Crystal  System  Theory  Remark  Defect-induced In 3d core-level binding energy shift (initial-state approximation, single atom at 4.4 Å from the defect centre, lower-valued of 2 groups there) [eV]  Initial-state In 3d BE shift due to the defect for the atom with the higher of 2 distinct values 4.4 Å from its center [eV]  Defect-induced Zn 2p BE shift in the initial-state approximation (one atom, 4.6 Å from the defect center) [eV]  Defect-induced In 3d BE shift in the initial-state approximation (one atom, 4.8 Å from the defect center) [eV]  Defect-induced O 1s BE shift in the initial-state approximation (one atom, 5.1 Å from the defect center) [eV]  Defect-induced O 1s BE shift in the initial-state approximation (one atom, 5.4 Å from the defect center) [eV]
amorphous In3GaZn2O8 capped with amorphous Al2O3  O vacancy with added 2 H (charge +4; 5.7 Å into the amorphous In3GaZn2O8 from the interface; nearest its centre are O at 1.4 Å, In at 1.8 Å and In at 2.1 Å) in a stack  PBEsol on HSE06 geometries  atoms' shifts narrowly missed their lab check; one small model of the interface; includes a wider rearrangement of the stack; the passivant doesn't stay bonded at the defect; the defect has rebonded away from its first site  0.53  0.85  1.45  0.99  0.48  1.03